First-principles data

- NO on clean Pd(111), adsorbed as the whole molecule, 0.95 per square nanometre: rev-vdW-DF2 shortest adsorbate–surface N–Pd distance 2.02 Å